Simulation summary

Task: estimate the r²SCAN result for TiCo4Ga3 (No. 139).
Answer: magnetic moment 0.0 Bohr magnetons per atom

Q: What does r²SCAN+rVV10 give for AgCd2GaS4(010) (Pmn2_1) grown on KErS2(0001) (R-3m)?
A: The work of separation per unit area is 0.342 J m-2, the minimum interfacial distance is 3.29 Å and the interface dipole Δ is 2.43 eV.

Q: What does r²SCAN+rVV10 with HSE06 band edges give for CuAl(11-2) (C2/m) on GeO2(110) (P4_2/mnm) (remark: this method failed a lab check: a barrier's change between two metals on one substrate)?
A: The n-type Schottky barrier is 0.455 eV and the p-type Schottky barrier is 3.30 eV.

Q: What does r²SCAN+rVV10 give for In(101) (I4/mmm) grown on Bi2MoO6(110) (Pca2_1) (remark: this method failed a lab check: work of separation)?
A: The work of separation per unit area is 0.540 J m-2.

Task: estimate the r²SCAN with HSE06 band edges result for a Cd/Ge(001) Schottky contact.
Answer: n-type Schottky barrier 0.715 eV and p-type Schottky barrier -0.0621 eV

Q: What does r²SCAN+rVV10 give for P63/mmc MoSe2(0001) on I-42m Cu2HgSiTe4(110)?
A: The work of separation per unit area is 0.225 J m-2, the minimum interfacial distance is 2.45 Å and the interface dipole Δ is -0.449 eV.

Q: What does r²SCAN+rVV10 give for InGaZnO4(11-20) (R3m) grown on MgF2(110) (P4_2/mnm)?
A: The work of separation per unit area is 0.581 J m-2, the minimum interfacial distance is 1.98 Å and the interface dipole Δ is -0.920 eV.

Task: estimate the r²SCAN+rVV10 with HSE06 band edges result for PtTe2(0001) (P-3m1) on Mg4Nb2O9(0001) (P-3c1) (remark: this method failed a lab check: a barrier's change between two metals on one substrate).
Answer: n-type Schottky barrier 2.97 eV and p-type Schottky barrier 2.27 eV

Q: What does a dielectric-dependent hybrid with spin–orbit coupling give for the interface of BaHf0.5Ge0.5O3 with Ca0.5Pb0.5Sn0.5Ti0.5O3, pseudomorphic on Ba0.5Pb0.5Sn0.5Ti0.5O3(001)?
A: The valence band offset (first layer relative to the second layer) is -1.24 eV, the calculated E_g(first layer) is 6.33 eV and the calculated E_g(second layer) is 3.31 eV.

Q: What does r²SCAN+rVV10 give for NiB(010) (Cmcm) grown on SrBiO3(010) (P2_1/c)?
A: The minimum interfacial distance is 1.39 Å and the interface dipole Δ is 0.969 eV.

Q: What does HSE06 with spin–orbit coupling give for the interface of AlN with AlGaN (75% Al), pseudomorphic on AlN(0001)?
A: The conduction band offset (second layer relative to the first layer) is -0.467 eV, the calculated E_g(first layer) is 5.64 eV and the calculated E_g(second layer) is 5.04 eV.

Task: estimate the r²SCAN+rVV10 with HSE06 band edges result for Lu(10-10) (P6_3/mmc) on Ga2AsP(100) (P-4m2) [zincblende (110)] (remark: this method failed a lab check: a barrier's change between two metals on one substrate).
Answer: n-type Schottky barrier 0.998 eV and p-type Schottky barrier 0.762 eV

Q: What does r²SCAN+rVV10 give for TaO2(100) (P4_2/mnm) grown on GaF3(0001) (R-3c)?
A: The minimum interfacial distance is 1.94 Å and the interface dipole Δ is -1.87 eV.

Task: estimate the r²SCAN+rVV10 with HSE06 band edges result for Pt(100) (Fm-3m) on NdCuS2(011) (P2_1/c) (remark: this method failed a lab check: a barrier's change between two metals on one substrate; 4f levels left out).
Answer: n-type Schottky barrier 1.14 eV and p-type Schottky barrier 0.927 eV

Task: estimate the r²SCAN+rVV10 with HSE06 band edges result for the 2D heterostructure PtSTe/HfS2 (remark: unreliable, as it has next to no gap; this method failed a lab check: barrier for holes).
Answer: valence band offset (bottom layer relative to the top layer) -1.74 eV

Task: estimate the r²SCAN+rVV10 with HSE06 band edges result for P63/mmc YSF(0001) on Pnma Ca3AsN(110).
Answer: valence band offset (film relative to the substrate) -3.16 eV and conduction band offset (film relative to the substrate) -1.26 eV